First-principles data

monoclinic LaYCo2Sn2C (Cm) by r2SCAN => density of states at the Fermi level 0.55 per eV per atom
CaY2In (P4/mmm) by r2SCAN => density of states at the Fermi level 0.58 per eV per atom
La2Ir3Al9 (C2/c) by r2SCAN => density of states at the Fermi level 0.35 per eV per atom
cubic PdCuZnIn (F-43m) by r2SCAN => density of states at the Fermi level 0.26 per eV per atom